Computed values

compound	system	theory	remark	O K-edge σ_abs at peak 1 of 3 [Mb]	O K-edge absorption cross section at the 2nd of 3 peaks [Mb]	O K-edge NEXAFS cross section at the 3rd of 3 maxima [Mb]
amorphous InGaZnO4 (cooled at 3 K/ps)	O atom (neighbours Ga at 1.84 Å (which has 4 O), Ga at 1.85 Å (4 O), In at 2.15 Å (6 O)), defect-free, quenched sample 2, 1 eV broadening, energy scale calibrated to ZnO's measured peak	r²SCAN with half a core hole	not checked against measurements; a learned potential made the glass	0.84	1.24	0.49